Simulation summary

Li4Pt2AlGe [P-4m2]
functional: r2SCAN
calculated band gap E_g: 0.00 eV

LaY2Cu2 [P4/mbm]
functional: r2SCAN
remark: elastically unstable
single-crystal elastic constant C11: 47.0 GPa
single-crystal elastic constant C12: 76.4 GPa
single-crystal elastic constant C13: 45.4 GPa
single-crystal elastic constant C33: 59.6 GPa
single-crystal elastic constant C44: 17.3 GPa
single-crystal elastic constant C66: 18.9 GPa